formula	symmetry	theory	result
monoclinic Ca2Pt2InGe3	Cm	r²SCAN	electrons per atom (filled shells, Pt 5d) 9.1; band centre from the Fermi level (filled shells, Pt 5d) -3.86 eV; electrons per atom (filled shells, In 5s) 1.3; band centre from the Fermi level (filled shells, In 5s) -5.79 eV; electrons per atom (filled shells, In 5p) 2.3; band centre from the Fermi level (filled shells, In 5p) -3.33 eV
monoclinic C6H8Cl2O4Pb2	P2_1/c	r2SCAN+rVV10	electrons per atom (filled shells, Pb 6s) 2.0; band centre from the valence band top (filled shells, Pb 6s) -5.44 eV; electrons per atom (filled shells, Pb 6p) 0.9; band centre from the valence band top (filled shells, Pb 6p) -2.96 eV; electrons per atom (filled shells, H 1s) 0.7; band centre from the valence band top (filled shells, H 1s) -4.72 eV
monoclinic CoPa2S6	P2_1/c	r2SCAN shifted to the HSE06 gap	refractive index at 589 nm (at 7° from a) 3.92; refractive index at 589 nm (along b) 3.90; refractive index at 589 nm (nearly perpendicular to the ab plane) 4.08
tetragonal Cs4HTeBr	I4mm	r2SCAN+rVV10 shifted to the HSE06 gap	refractive index at 589 nm (across c) 1.94; refractive index at 589 nm (along c) 1.95
tetragonal YPt2Cu2	I4/mmm	r²SCAN	absorption of a small sphere in water (400 to 700 nm) 15 μm²/μm³; absorption of a small sphere in water (700 to 1350 nm) 5.9 μm²/μm³
orthorhombic V3Co3Pt2	Pmmm	r²SCAN	colour CIELAB (L*) 83; colour CIELAB (a*) -1; colour CIELAB (b*) -2; colour CIELAB (C*) 2
tetragonal Sc2MgRuC	P4/mmm	r²SCAN	states at the Fermi level per eV per atom of its element (Sc 3d) 0.47; states at the Fermi level per eV per atom of its element (Ru 4d) 0.28; states at the Fermi level per eV per atom of its element (C 2p) 0.059
monoclinic Au2InTe3	Cc	r2SCAN+rVV10	volume 31.5 Å³ per atom
tetragonal Ca2Rh5InB2	P4/mbm	r²SCAN	quadrupole coupling size (In) 145 MHz; highest NQR line (In) 24.2 MHz; field gradient Vzz (B) 0.33 ×10²¹ V/m²; field gradient's asymmetry (B) 0.58; quadrupole coupling size (B) 0.323 MHz; highest NQR line (B) 0.170 MHz
tetragonal Ca2PdPt3Ga4	P-4m2	r²SCAN	energy of formation -0.93 eV per atom
tetragonal Mg2RhH5	P4/nmm	r²SCAN	mean Bader charge (Mg) 1.68 e; mean Bader charge (Rh) -0.94 e; mean Bader charge (H) -0.48 e
Sn3SeS2	C2/c	r2SCAN+rVV10	mean Bader charge (Sn) 1.00 e; mean Bader charge (Se) -0.92 e; mean Bader charge (S) -1.05 e
CaLa2Au2	P4/mbm	r²SCAN	plasma frequency 2.96 eV; rms Fermi velocity 2.77 ×10⁵ m/s; resistivity times mean free path 17.5 ×10⁻¹⁶ Ω m²; lowest plasma frequency 2.94 eV; highest plasma frequency 2.98 eV; resistivity times mean free path along best axis 17.5 ×10⁻¹⁶ Ω m²
tetragonal V5CoIr4	P4/mmm	r²SCAN	energy of formation -0.46 eV per atom
VRu2Ir6	C2/m	r²SCAN	mean interband ε2 from 800 to 2500 nm 95
tetragonal LaSnOSe2	P4/nmm	r2SCAN+rVV10	colour CIELAB (L*) 56; colour CIELAB (a*) 0.00; colour CIELAB (b*) -9; colour CIELAB (C*) 9
rhombohedral K4Ce3InSe8	R-3m	r2SCAN+rVV10	mean Bader charge (K) 0.80 e; mean Bader charge (Ce) 1.82 e; mean Bader charge (In) 1.22 e; mean Bader charge (Se) -1.23 e
cubic LiScC	F-43m	r²SCAN	computed least direct gap 1.27 eV
monoclinic CsRb(SH)2	Pm	HSE	computed band gap 4.24 eV
tetragonal La2RuIr3Ga4	P-4m2	r²SCAN	states at the Fermi level per eV per atom of its element (La 5d) 0.46; states at the Fermi level per eV per atom of its element (La 4f) 0.070; states at the Fermi level per eV per atom of its element (Ru 4d) 0.59; states at the Fermi level per eV per atom of its element (Ir 5d) 0.46; states at the Fermi level per eV per atom of its element (Ga 4s) 0.062; states at the Fermi level per eV per atom of its element (Ga 4p) 0.41
Zr5MnSb3	P-62m	r²SCAN	electrons per atom (filled shells, Sb 5p) 3.6; band centre from the Fermi level (filled shells, Sb 5p) -3.74 eV
Rb2NiOs3O12	C2	r²SCAN	net moment 0.00 μB per atom
orthorhombic IrSb2	Pnnm	r²SCAN	states at Fermi level with spin-orbit coupling 0.30 per eV per atom
rock-salt HfC	Fm-3m	r²SCAN	reflectance (450 nm) 39 %; reflectance (550 nm) 42 %; reflectance (633 nm) 45 %; reflectance (650 nm) 46 %